Simulation summary

We ran hybrid DFT (HSE06) on tetragonal Pd7Ti (space group I4/mmm, #139) (under biaxial strain of -1.2% in the (100) plane) and found that its average volume per atom is 14.7 Å^3/atom.
We ran WC on rhombohedral HfSeH2 (space group R3m, #160) (under biaxial strain of -0.75% in the (0001) plane) and found that its calculated E_g is 0.33 eV.
We ran PET-OMat-S (machine-learned potential) on hexagonal TiNb4CN4 (space group P-6m2, #187) and found that its compression modulus is 287 GPa.
When Mg4ZnCdO6 (space group C2/m) is calculated with WC, the ΔH_f is -2.33 eV per atom.
When HfSnPtSe6 (space group R3) (at 1.5 GPa) is calculated with rVV10, the average volume per atom is 24.4 Å^3/atom.
When Cd2Zn4SOTe4 (space group C2) is calculated with SevenNet-0+D3(BJ) (machine-learned potential), the lowest Γ-point phonon frequency excluding acoustic modes (imaginary reported as negative) is 27.53 cm⁻¹.
We ran HSE12 on monoclinic SnGe2S6 (space group C2/c, #15) and found that its calculated E_g is 3.26 eV.
We ran DFT (r2SCAN) on monoclinic Pb2RbCsSTe2 (space group Cm, #8) and found that its average nearest-neighbor distance around Cs (CN = 2) is 3.597 Å and its average nearest-neighbor distance around Rb (CN = 2) is 3.414 Å.